Simulation summary

* Ag3Cu3Sn2 (Pmm2), -2% biaxial strain in the (001) plane: DFT (r2SCAN) distance from tin to the furthest atom in its first coordination sphere 3.027 angstrom, strain component in the direction normal to (001) 2.835 %
* monoclinic AgLiNiTe2 (C2/m): DFT (r2SCAN) density of states within about 0.2 eV of the Fermi energy 0.534 states/eV per atom
* HfNiGeSi (Pmn21), -2.4% biaxial strain in the (010) plane: DFT (PBEsol) distance from nickel to the furthest atom in its first coordination sphere 2.572 angstrom, strain component in the direction normal to (010) 2.290 %
* HfGeSi2O8 (Pmmm), at 20 GPa: DFT (PBEsol) calculated E_gap 1.79 eV
* trigonal SeSnTeZn (P3m1): DFT (PBEsol) (remark: without LO-TO splitting) highest phonon wavenumber at q = 0 (without LO–TO splitting) 191 cm⁻¹
* trigonal AlGeHSr (P3m1): DFT (r2SCAN) volume 19.4 Å^3/atom
* monoclinic CoCuLi4O4 (P2/m), (001)-plane biaxial strain: +1%, cell clamped out of plane: DFT (PBE) largest local spin magnetic moment μ_spin 0.994 μ_B, strain energy per atom 1.264 meV per atom, mean in-plane normal stress in the tension-positive convention 2.581 GPa
* monoclinic LaO6SbTi2 (Cm): DFT (PBEsol) density of states within about 0.2 eV of the Fermi energy 0.127 states/eV per atom
* rhombohedral Al2AsP (R3m), uniaxial strain ∥ [0001]: +3%, transverse dimensions constant: DFT (PBE) calculated lowest direct bandgap 1.859 eV
* Mg2PtO4 (Imma), -0.75% uniaxial strain along [001]: DFT-LDA volume 10.7 Å^3/atom
* hexagonal C2SiZr (P63mc): MACE-MPA-0 (machine-learned potential) volume 13.5 Å^3/atom
* orthorhombic Cu3Mn (Cmmm): DFT (PBE) (remark: not the ground state) density of states within about 0.2 eV of the Fermi energy 0.454 states/eV per atom, avg. Fermi velocity vF 4.526 10⁵ m/s, spin polarization ratio near the Fermi energy -35.64 %, largest local spin magnetic moment μ_spin 3.375 μ_B
* AlCu (Pm-3m): DFT-LDA (remark: doubtful: it includes the strain energy of another functional's geometry) energy difference ΔE with respect to the P-1 phase 82.95 meV per atom
* tetragonal CdHgS2 (P-4m2): DFT (PBE) volume 26.9 Å^3/atom
* tetragonal AuNi2Sn (P4/mmm), (001)-plane biaxial strain: +3.6%, cell clamped out of plane: DFT-LDA density of states within about 0.2 eV of the Fermi energy 0.558 states/eV per atom, avg. Fermi velocity vF 3.937 10⁵ m/s, strain energy per atom 39.25 meV per atom, mean in-plane normal stress in the tension-positive convention 11.49 GPa
* rhombohedral Na2O6SnW (R-3): PET-OMAD-S (machine-learned potential) (remark: without LO-TO splitting) highest phonon wavenumber at q = 0 (without LO–TO splitting) 885 cm⁻¹